First-principles data

According to r2SCAN on HSE06 geometries, the (Sb(Si) + Se(Si)) complex in diamond cubic Si (q = 0, S = 1/2, approximately C_3v symmetry) (remark: probably depends on the cell's size) has a net spin on all the Sb atoms of 0.01 electrons, a net spin on all the Se atoms of 0.02 electrons and a net spin on all the Si atoms of 0.97 electrons.